DFT results

- Cs$_2$Al$_2$Si$_3$O$_{10}$ in No. 43: DFT-HSE06 theoretical least direct gap 6.58 eV, theoretical band gap with spin-orbit coupling 6.58 eV
- Rb$_6$MnS$_4$ in No. 186: r²SCAN+rVV10 mean Bader charge (Rb) 0.77 e, mean Bader charge (Mn) 1.14 e, mean Bader charge (S) -1.44 e